{"compound": "glassy InGaZnO4", "system": "interstitial H (charge 0; as H on metal; nearest metals Zn at 1.7 Å, In at 2.2 Å, Ga at 2.7 Å, Ga at 3.1 Å and Ga at 3.2 Å)", "method": "HSE06", "remark": "not checked against measurements; a learned potential made the glass; the structure isn't a minimum in HSE06", "energy of this form relative to the mean of the charge states either side, positive when it is never stable, counting only the hydride at -1 [eV]": 2.47}
{"compound": "non-crystalline In-Ga oxide of metal composition In:Ga = 1:1", "system": "O vacancy holding one H (charge 0; as H on metal; the missing O was bonded to 1 In and 2 Ga; nearest metals Ga at 2.0 Å, Ga at 2.3 Å, In at 2.4 Å, In at 2.7 Å and In at 3.5 Å)", "method": "HSE06", "remark": "not checked against measurements; a learned potential made the glass; a separate and much higher structure than the next lower charge's", "energy with respect to the mean of the two adjacent charge states (positive means this state is never stable) [eV]": 2.38}